formula & case & method & remark & result \\
\hline
reaction Ru(chd)(CO)3* → Ru(chd)(CO)2* + CO* on Ru(0001) precovered with 5.0 O per nm² & 1.59 nm² cell, chd: 1,3-cyclohexadiene & harmonic transition-state theory on optB88-vdW//rev-vdW-DF2 & the same calculation in rev-vdW-DF2 missed its lab check on clean surfaces' barriers; may be too fast, as any rise to the separated fragments isn't counted & log10(k_f/s⁻¹) at 200 °C 12.0; log10(k_f/s⁻¹) at 300 °C 12.2; log10(k_f/s⁻¹) at 400 °C 12.4; common logarithm of the reaction probability per surface collision from the gas phase at 300 °C, layer blocking not included 0.0 \\
reaction MoO(acac)2(OH)* → MoO(acac)2* + OH* on Mo(321) & acac: acetylacetonate & harmonic transition-state theory on rev-vdW-DF2 & this method missed its lab check on barriers & log10(k_f/s⁻¹) at 200 °C 9.6; log10(k_f/s⁻¹) at 300 °C 10.1; log10(k_f/s⁻¹) at 400 °C 10.4; 300 °C reverse rate constant per site at unit coverages, log10(k/s⁻¹) 3.1 \\